## Cl-transfer step from adsorbed RhCl(PF3)2 to the Rh(211) surface, RhCl(PF3)2* → Rh(PF3)2* + Cl*
harmonic transition-state theory on optB88-vdW//rev-vdW-DF2 results
remark: the same calculation in rev-vdW-DF2 missed its lab check on barriers; a bond is so stretched that an adsorbate may be little more than its pieces; it probably has a faster way to split
log10 kf(200 °C) in s⁻¹: 11.6
log10 kf(300 °C) in s⁻¹: 11.7
log10 kf(400 °C) in s⁻¹: 11.8

## reaction Ru(chd)* → Ru(cyclo[CH2CHCHCHCHCH])* + H* on Ru(0001), chd: 1,3-cyclohexadiene
harmonic transition-state theory on RPBE//rev-vdW-DF2 results
remark: the barrier may be too low, as DFT didn't follow the whole path
log10 kf(200 °C) in s⁻¹: 8.1
log10 kf(300 °C) in s⁻¹: 9.0
log10 kf(400 °C) in s⁻¹: 9.7
log10 of the reverse rate constant in s⁻¹ at 300 °C, per site at unit coverages: 10.6

## H-transfer step from adsorbed CH3CH2C(O)CHCCC to the Ir(211) surface, CH3CH2C(O)CHCCC* → CH3CHC(O)CHCCC* + H*
harmonic transition-state theory on r²SCAN+rVV10//rev-vdW-DF2 results
remark: the same calculation in rev-vdW-DF2 missed its lab check on barriers
log10 kf(200 °C) in s⁻¹: 8.1
log10 kf(300 °C) in s⁻¹: 8.8
log10 kf(400 °C) in s⁻¹: 9.3
log10 of the reverse rate constant in s⁻¹ at 300 °C, per site at unit coverages: 2.3

## H-transfer step from adsorbed CH3NH to the Mo(111) surface, CH3NH* → CH2NH* + H*
harmonic transition-state theory on optB88-vdW//rev-vdW-DF2 results
remark: the same calculation in rev-vdW-DF2 missed its lab check on barriers
log10 kf(200 °C) in s⁻¹: 5.9
log10 kf(300 °C) in s⁻¹: 7.0
log10 kf(400 °C) in s⁻¹: 7.9
log10 of the reverse rate constant in s⁻¹ at 300 °C, per site at unit coverages: 4.9